Simulation summary

Crystal, Symmetry, Case, Method, Lowest q = 0 optical phonon frequency ν_opt (minus sign if imaginary) [cm^-1]
Au2N2C2SO, Pm, using the Ag2N2C2SO cell parameters, rVV10, 56.15
Pb2S3, R-3m, using the Sn2S3 cell parameters, rVV10, 41.25
HfGaS, P4/nmm, -, PET-OMAD-S (machine-learned potential), 85.64
HfPtGe, P-62m, -, DFT-PBEsol, 20.26